When K2NiF4-type RuBa2O4 is calculated with r2SCAN+DMFT at 600 K, paramagnetic, with an assumed rate for phonons, the dc resistivity ρ at T = 600 K (DMFT) is 292 μΩ-cm.
We ran r2SCAN+DMFT at 600 K with a fixed double counting, paramagnetic, with an assumed rate for phonons on Fe3ZrSi2 in C2/m and found that its dc resistivity ρ at T = 600 K (DMFT) is 158 μΩ-cm.
When MnZrSi2 in Immm is calculated with r2SCAN+DMFT at 600 K with a fixed double counting, paramagnetic, with an assumed rate for phonons, the dc resistivity ρ at T = 600 K (DMFT) is 148 μΩ-cm and the DMFT Seebeck coefficient at 600 K is -1.4 uV/K.
When CoZrSi in Pnma is calculated with r2SCAN+DMFT at 600 K with a fixed double counting, paramagnetic, with an assumed rate for phonons (remark: with mostly assumed scattering), the dc resistivity ρ at T = 600 K (DMFT) is 111 μΩ-cm and the DMFT Seebeck coefficient at 600 K is 6.8 uV/K.
When CrB2 in R-3m (double counting: fixed, bands: r2scan, kelvin: 600) is calculated with r2SCAN+DMFT at 600 K with a fixed double counting, paramagnetic, with an assumed rate for phonons (remark: with mostly assumed scattering), the dc resistivity ρ at T = 600 K (DMFT) is 36 μΩ-cm and the DMFT Seebeck coefficient at 600 K is -6.9 uV/K.
We ran r2SCAN+DMFT at 600 K with a fixed double counting, paramagnetic, with an assumed rate for phonons on SnGa2Fe8 in C2/m and found that its dc resistivity ρ at T = 600 K (DMFT) is 154 μΩ-cm and its Seebeck coefficient S of the paramagnetic phase at T = 600 K from DMFT is -2 uV/K.
We ran r2SCAN+DMFT at 600 K with a fixed double counting, paramagnetic, with an assumed rate for phonons on Ga7Fe5Nd in Imm2 and found that its dc resistivity ρ at T = 600 K (DMFT) is 154 μΩ-cm and its Seebeck coefficient S of the paramagnetic phase at T = 600 K from DMFT is -8 uV/K.
When SnCoSc in Pnma is calculated with r2SCAN+DMFT at 600 K with a fixed double counting, paramagnetic, with an assumed rate for phonons (remark: with mostly assumed scattering), the dc resistivity ρ at T = 600 K (DMFT) is 162 μΩ-cm and the DMFT Seebeck coefficient at 600 K is 3.5 uV/K.